Computed values

## InSnSiSb (Pc)
r2SCAN+rVV10 results
mass per unit volume: 5.11 g/cm3
energy relative to the most stable decomposition products: 49 meV per atom
cohesive energy: 3.48 eV/atom

## CaSc5V3 (P21/c, monoclinic)
r2SCAN meta-GGA results
average volume per atom: 22.4 Å³/atom

## ZrTi2Mn3 (R3m, rhombohedral), (01-12) face
r2SCAN meta-GGA results
surface energy γ: 1.92 J/m²

## AlSnAsO4 (P21/c, monoclinic)
r2SCAN+rVV10 results
mass per unit volume: 4.25 g/cm3
energy relative to the most stable decomposition products: 182 meV per atom
cohesive energy: 5.11 eV/atom

## BaCaCl4F16 (P422)
r2SCAN+rVV10 results
heat of formation: -1.66 eV/atom

## Mn2VS3 (Cm)
r2SCAN+rVV10 results
net magnetic moment μ: 0.00 μB/atom

## Zn3O (Pmc21, orthorhombic)
r2SCAN meta-GGA results
net magnetic moment μ: 0.00 μB/atom

## Cu2MgO3 (Pmmn, orthorhombic)
r2SCAN meta-GGA results
largest atomic magnetic moment: 0.56 μ_B
magnetisation μ0M: 0.00 T
ferromagnetic stabilization energy relative to the lowest competing magnetic order: -115.3 meV per magnetic atom
measured: ordered moment 0.32 μB (for Cu)

## CoB2O4 (Cc, monoclinic)
PBEsol+DMFT at 600 K, paramagnetic results
maximum instantaneous local moment along a single axis (DMFT): 2.90 μ_B
maximum persistent local magnetic moment along one axis in the paramagnetic state (DMFT): 2.88 μ_B
paramagnetic DFT+DMFT gap: 4.7 eV

## Ti2PN (P63/mmc, hexagonal)
r2SCAN+rVV10 results
average volume per atom: 12.1 Å³/atom

## CaLa2IrO6 (P21/c, monoclinic)
r2SCAN+rVV10 results
heat of formation: -2.85 eV/atom

## LiCaCuS2 (P3m1)
r2SCANh results
net magnetic moment μ: 0.00 μB/atom

## Bi2TeSe6 (P21, monoclinic)
r2SCAN+rVV10 results
net magnetic moment μ: 0.00 μB/atom

## K2SiB6As (R-3m, rhombohedral), (0001) face
r2SCAN meta-GGA results
E_vac − E_VBM: 2.70 eV

## BaZr2O5 (Cmmm, orthorhombic)
r2SCAN meta-GGA results
bulk modulus: 170 GPa

## WCuSi2 (P4/mmm, tetragonal)
r2SCAN meta-GGA results
net magnetic moment μ: 0.00 μB/atom

## Ba5Mn3Os2O15 (R-3m)
r2SCAN+U results
average volume per atom: 13.7 Å³/atom

## YFeOs (Imma, orthorhombic)
r2SCAN meta-GGA results
mass per unit volume: 10.67 g/cm3
cohesive energy: 5.87 eV/atom
DOS(EF): 0.50 per eV per atom

## Cu2RuO4 (P2/m, monoclinic)
r2SCAN meta-GGA results
magnitude of the spin polarization at the Fermi level: 11 %

## K2Si2O5·10H2O (C2, monoclinic)
r2SCAN+rVV10 results
heat of formation: -1.46 eV/atom

## IrOsO4 (I41md)
r2SCAN meta-GGA results
average volume per atom: 10.6 Å³/atom

## anatase-type ZrO2 (I41/amd, tetragonal)
r2SCAN meta-GGA results
calculated Eg: 4.49 eV
measured: ZrO2 (phase not stated): band gap 5.6 eV

## MoPdAg2 (P21/m, monoclinic)
r2SCAN meta-GGA results
heat of formation: -0.03 eV/atom

## Ti2NiB3 (P-3m1, trigonal)
r2SCAN meta-GGA results
bulk modulus: 210 GPa